## Bi (Pnma), P21/m before relaxation
PBEsol results
energy difference ΔE with respect to the Pnma phase: 0.01 meV/atom

## Cs3FeO4 (I4/mmm)
LDA results
remark: doubtful: it includes the strain energy of another functional's geometry
E_f: -1.6 eV atom⁻¹

## Ti2V2SSe7 (P3m1), on the lattice of Ti2Mo2SSe7
r2SCAN+D3(BJ) results
remark: doubtful: the average over energy may be far from the value at the Fermi level itself, and can even change the other way
electronic density of states near the Fermi level (within about 0.4 eV): 0.285 states/eV per atom

## NbVIr10 (C2/m)
HISS results
electronic density of states near the Fermi level (within about 0.4 eV): 0.429 states/eV per atom

## Pd3NiZn2 (P4/mmm)
LDA (VWN) results
net spin moment: 0.1 μ_B/atom

## BaMgAsH (P4/nmm)
PBEsol results
K0: 39 GPa

## Al3GaN3P (Cm)
mBJ results
calculated band gap: 1.2 eV

## ordered Al0.5Ga0.5N (P3m1)
PET-OMAD-S+D3(BJ) (machine-learned potential) results
volume per atom: 9 A^3/atom

## Li2BeSiTe4 (P1)
r2SCAN results
remark: doubtful: it includes the strain energy of another functional's geometry
E_f: -0.5 eV atom⁻¹

## LiTaO2 (P6_3/mmc)
rMGGAC results
CBM effective mass: 1.81 m_0

## C26H17I2NO4 (P-1)
SevenNet-l3i5+D3(BJ) (machine-learned potential) results
remark: without LO-TO splitting
highest optical phonon frequency at Γ: 3196 cm⁻¹

## ZrPd5Ga (P4/mmm)
AM05 results
remark: doubtful: it includes the strain energy of another functional's geometry
E_f: -0.7 eV atom⁻¹

## V2Nb7 (C2/m), at 2 gigapascals
SG4 results
volume per atom: 16 A^3/atom

## ScGe2GaTe5 (P3m1)
optPBE-vdW results
E_f: -0.4 eV atom⁻¹

## Zr2AuIn3 (R-3m)
SOGGA11 results
calculated band gap: 0.0 eV

## Ti3Rh5Al4 (Pmm2)
OFR2 results
remark: doubtful: it includes the strain energy of another functional's geometry
E_f: -0.8 eV atom⁻¹

## PtAgCu2Al6 (P3m1)
HSE06 results
volume per atom: 16 A^3/atom

## Nb4Ru2Mo3 (P-3m1)
revTPSS results
electronic density of states near the Fermi level (within about 0.2 eV): 0.662 states/eV per atom

## Pd3Cu2 (R-3m)
PBEsol results
K0: 190 GPa

## SeS (P1), at 1.5 gigapascals
rev-vdW-DF2 results
remark: doubtful: it relaxed to a cell whose proportions differ from the given one's by over 8%
CBM effective mass: 0.20 m_0

## V2RuIrRh8 (C2/m), strained +3.6% in shear between [100] and [010]
HSE12s results
calculated band gap: 0.0 eV

## Ca2ZnNSb (P2_1/m), in the Sr2ZnNSb lattice
N12-SX results
calculated band gap: 0.9 eV

## CoTeI (P2_1/m)
rev-vdW-DF2 results
calculated minimum direct energy gap: 0.403 eV

## ScRhSnAl4 (P4/mmm)
r2SCAN results
cell parameter a: 4.279 Å
c: 6.824 Å
density ρ: 4.979 g/cm³
average nearest-neighbour interatomic distance: 2.652 Å
shortest Sc nearest-neighbour distance: 2.987 Å
d_max from Sc to its first coordination shell: 3.025 Å